an extra Nb atom in amorphous Ni55W45, relaxed from the largest voids, mean over sites by DFT (r2SCAN) (remark: a learned potential made the glass) → QTAIM charge of Nb at the saddle point of the hop with the smallest migration barrier 0.96 e, volume enclosed by the zero-flux surfaces around Nb at the lowest-barrier hop's saddle point 13.6 Å^3, Nb magmom at the transition state of the easiest hop 0 μ_B, nearest-neighbor distance of Nb at the saddle point of the lowest-barrier hop 2.37 Å
VN [P-6m2], vacancy-mediated niobium diffusion, replacing vanadium, with a vanadium-site vacancy as its partner by DFT (r2SCAN) → QTAIM (Bader) net atomic charge of Nb at the saddle point 1.90 e, magnetic moment of Nb at the transition state 0.01 μ_B, defect relaxation volume in the saddle-point configuration 6.0 Å^3, minimum Nb-N distance at the transition state 2.09 Å, minimum Nb-V distance at the transition state 2.66 Å
tetragonal SrTiO3 [I4/mcm], Al on Ti's site next to Nb on Ti's site, charge 0, atom: Nb with 6 O at 1.96 to 1.99 Å, part of the defect by DFT (r2SCAN) → ground-state q_Bader(Nb) 2.78 e